DFT results

[the study of adsorption in HSE06 (starting from r2SCAN's structures)] LiHf3N4 (I4/mmm, #139), (001) face: HSE06-calculated hydrogen adsorption energy ΔE_H = -0.408 eV
[r2SCAN meta-GGA] rock-salt SnSe (Fm-3m): ΔEf = -0.4 eV atom⁻¹ [observed: SnSe (Pnma): formation enthalpy = -91 kJ/mol]